At the r2SCAN+rVV10 level, tetragonal GeO2(110) deposited on YCuO2(11-20) shows a work of interfacial separation of 1.01 J/m^2, a shortest interatomic distance across the interface of 2.42 Å and an interface dipole of 0.972 eV.
According to a dielectric-dependent hybrid + spin-orbit coupling, KTa0.25Sb0.75O3/YScO3 on KTa0.25Sb0.75O3(001) (remark: this method failed a lab check: barrier for electrons) has a conduction-band edge of YScO3 above that of KTa0.25Sb0.75O3 of 4.09 eV.
According to r2SCAN+rVV10, NbGe2(10-10) deposited on AgLaOS(102) has a shortest interatomic distance across the interface of 1.92 Å and an interface dipole of 0.250 eV.
According to r2SCAN+rVV10 with HSE06 band edges, a GaF3(01-12)/RhF3(01-12) heterostructure has a valence-band edge of GaF3 above that of RhF3 of -3.10 eV and a conduction-band edge of GaF3 above that of RhF3 of 1.46 eV.